{"compound": "NiAs-type NbS", "space_group": "No. 194", "system": "+3% biaxial strain parallel to (0001)", "method": "CHGNet 0.3.0 (machine-learned potential)", "remark": "without LO-TO splitting", "highest Γ-point phonon frequency [1/cm]": 225}
{"compound": "1T-HfSe2", "space_group": "P-3m1", "method": "DFT (LDA)", "remark": "without LO-TO splitting", "highest Γ-point phonon frequency [1/cm]": 219}
{"compound": "La2Ge", "space_group": "No. 194", "method": "DFT-PBE", "remark": "without LO-TO splitting", "highest Γ-point phonon frequency [1/cm]": 148}
{"compound": "Tl3AsSe3", "space_group": "No. 160", "method": "revPBE", "remark": "without LO-TO splitting", "highest Γ-point phonon frequency [1/cm]": 226}
{"compound": "ordered PbS0.75Se0.25", "space_group": "No. 65", "method": "PET-OMat-S (machine-learned potential)", "remark": "without LO-TO splitting", "highest Γ-point phonon frequency [1/cm]": 209}
{"compound": "MnFeCo3Ni3", "space_group": "No. 115", "method": "SevenNet-l3i5 (machine-learned potential)", "remark": "without LO-TO splitting", "highest Γ-point phonon frequency [1/cm]": 271}
{"compound": "CuGaSeTe", "space_group": "No. 123", "method": "MACE-MPA-0 (machine-learned potential)", "remark": "without LO-TO splitting", "highest Γ-point phonon frequency [1/cm]": 121}
{"compound": "Fe5CoNi4", "space_group": "No. 12", "method": "EAM (force field)", "remark": "without LO-TO splitting", "highest Γ-point phonon frequency [1/cm]": 297}
{"compound": "TiCoCuAl", "space_group": "No. 99", "method": "DFT-PBEsol", "remark": "without LO-TO splitting", "highest Γ-point phonon frequency [1/cm]": 324}
{"compound": "InLiMn2O4", "space_group": "Pmm2", "method": "SevenNet-0 (machine-learned potential)", "remark": "without LO-TO splitting", "highest Γ-point phonon frequency [1/cm]": 483}
{"compound": "Ge5Si", "space_group": "No. 156", "system": "pressurized to 0.5 GPa", "method": "DFT-PBE", "remark": "without LO-TO splitting", "highest Γ-point phonon frequency [1/cm]": 381}
{"compound": "ordered Sn0.5Ge0.5O2", "space_group": "No. 65", "system": "+1.6% strain applied along the [100] axis", "method": "DFT (LDA)", "remark": "without LO-TO splitting", "highest Γ-point phonon frequency [1/cm]": 793}